{"compound": "SrW2O6", "space_group": "C2/m, no. 12", "system": "biaxial ε_∥ = -0.5%, (001) plane", "method": "GGA-PBEsol", "remark": "without LO-TO splitting", "highest Γ-point phonon frequency [cm^-1]": 766}
{"compound": "Mg2Pd2Al", "space_group": "Immm, no. 71", "method": "r2SCAN+SOC", "cell volume per atom [Å^3/atom]": 17.3}
{"compound": "PbCd2Te3", "space_group": "Pmn21, no. 31", "method": "GGA-PBEsol", "E_form [eV atom⁻¹]": -0.29}
{"compound": "ZnTe", "space_group": "P6422, no. 181", "system": "biaxial ε_∥ = -2.4%, (11-20) plane", "method": "bond-order (force field)", "remark": "doubtful: it relaxed to a cell whose proportions differ from the given one's by over 8%", "frequency of the lowest Γ-point optical mode (negative values denote imaginary frequencies) [cm^-1]": 22.93}
{"compound": "TaWRu4Rh2", "space_group": "C2/m, no. 12", "method": "r²SCAN", "near-Fermi-level density of states (DOS, window half-width ≈ 0.2 eV) [states/eV per atom]": 0.843}
{"compound": "PbTe2", "space_group": "I4/mcm", "system": "+2.25% shear strain between [110] and [001]", "method": "r²SCAN", "remark": "without LO-TO splitting", "highest Γ-point phonon frequency [cm^-1]": 180}
{"compound": "H2Hg2O3", "space_group": "P-3m1, no. 164", "method": "BEEF-vdW", "near-Fermi-level density of states (DOS, window half-width ≈ 0.2 eV) [states/eV per atom]": 0.300, "c11 [GPa]": 68.07, "c12 [GPa]": 49.03, "c13 [GPa]": 14.48, "c33 [GPa]": 35.11, "c44 [GPa]": 1.52}
{"compound": "SrHfO3", "space_group": "Cmcm, no. 63", "system": "biaxial ε_∥ = +1.5%, (001) plane", "method": "GGA-PBEsol", "strain energy per atom [meV per atom]": 5.367, "⟨σ_∥⟩ (tension positive) [GPa]": 4.226}
{"compound": "ordered Mg0.5Zn0.5S0.75Te0.25", "space_group": "R3m, no. 160", "method": "SevenNet-l3i5 (machine-learned potential)", "c44 [GPa]": 11.44, "Voigt-Reuss-Hill Poisson ratio ν_VRH": 0.359, "v_L (polycrystal) [km/s]": 4.541, "polycrystalline shear wave velocity [km/s]": 2.132, "Debye temperature derived from elastic moduli [K]": 247.8}
{"compound": "HfNb2Te6", "space_group": "P-31m, no. 162", "method": "vdW-DF-cx", "E_form [eV atom⁻¹]": -0.56}
{"compound": "Ti4C3", "space_group": "C2/m, no. 12", "method": "GGA-PBEsol", "total EPC strength λ": 0.287, "electronic mean free path at T = 300 K [nm]": 8.473}
{"compound": "AgGa3As2Te2", "space_group": "P-4m2, no. 115", "system": "keeping the AgAl3As2Te2 lattice", "method": "GGA-PBEsol", "frequency of the lowest Γ-point optical mode (negative values denote imaginary frequencies) [cm^-1]": 28.42}
{"compound": "ZrV2S4Se2", "space_group": "P-3m1, no. 164", "system": "biaxial ε_∥ = -0.75%, (0001) plane", "method": "rVV10", "frequency of the lowest Γ-point optical mode (negative values denote imaginary frequencies) [cm^-1]": 27.41}
{"compound": "Ni4AuCuSn2", "space_group": "Amm2, no. 38", "method": "SevenNet-l3i5 (machine-learned potential)", "remark": "without LO-TO splitting", "highest Γ-point phonon frequency [cm^-1]": 220}
{"compound": "AgIn3As2S2", "space_group": "P-4m2, no. 115", "method": "r²SCAN", "cell volume per atom [Å^3/atom]": 26.5}
{"compound": "MgZn2Se3", "space_group": "I-4m2, no. 119", "system": "biaxial ε_∥ = -3%, (001) plane", "method": "GGA-PBEsol", "strain energy per atom [meV per atom]": 9.580, "⟨σ_∥⟩ (tension positive) [GPa]": -2.179}
{"compound": "Pd5Zn", "space_group": "P-62m, no. 189", "method": "r²SCAN", "near-Fermi-level density of states (DOS, window half-width ≈ 0.2 eV) [states/eV per atom]": 1.328, "isotropically averaged Drude plasma energy [eV]": 3.620, "in-plane Drude plasma frequency [eV]": 3.921, "Drude plasma energy ħω_p along the c axis [eV]": 2.924, "directionally averaged resistivity–mean free path product [10⁻¹⁶ Ω m²]": 13.43, "bulk resistivity × MFP, basal plane [10⁻¹⁶ Ω m²]": 11.46}
{"compound": "NiBi2", "space_group": "C2/m, no. 12", "system": "ε_[001] = +2.4%, uniaxial", "method": "r²SCAN", "cell volume per atom [Å^3/atom]": 24.4}
{"compound": "HfTiO4", "space_group": "I-4m2", "method": "r2SCAN+D3(BJ)-ATM", "computed minimum direct energy gap [eV]": 2.928}
{"compound": "ordered ZnSn0.5Si0.5Sb0.5As1.5", "space_group": "P1, no. 1", "method": "r²SCAN", "E_form [eV atom⁻¹]": -0.20}
{"compound": "Ta2Co", "space_group": "I4/mcm", "system": "+1% biaxial strain in the (110) plane", "method": "PBEsol+DMFT", "largest long-lived d-shell local moment in the paramagnetic state [μ_B]": 0.078, "highest instantaneous on-site magnetic moment of the d electrons [μ_B]": 1.436, "effective mass enhancement": 1.077}
{"compound": "ScTlSnBr6", "space_group": "P312, no. 149", "system": "ε_[1-100] = -0.75%, uniaxial", "method": "r²SCAN", "cell volume per atom [Å^3/atom]": 36.3}
{"compound": "Nb2Ti2CN2", "space_group": "Imm2, no. 44", "method": "vdW-DF2", "computed energy gap [eV]": 0.00}
{"compound": "SrZrSe2", "space_group": "P63/mmc, no. 194", "method": "GGA-PBEsol", "cell volume per atom [Å^3/atom]": 23.7}